[hybrid DFT (HSE06)] wurtzite aluminium nitride, B–O defect pair (B_Al–O_N), charge 0, spin 1/2, about Cs symmetry, nucleus: Al with 4 N at 1.87 to 1.92 Å, 3.09 Å from the atom with the most spin, mean of 2 alike (remark: the sign means little, as η is near 1): ²⁷Al quadrupolar coupling constant = -2.40 MHz, electric field gradient asymmetry parameter = 0.94
[r2SCAN on HSE06 geometries] alpha-Al2O3 [R-3c], interstitial Ta, charge +1, spin 1, about S6 symmetry, nucleus: Al with 6 O at 1.83 to 1.98 Å, 3.69 Å from the atom with the most spin, mean of 6 alike (remark: the sign means little, as η is near 1): ²⁷Al quadrupolar coupling constant = 3.08 MHz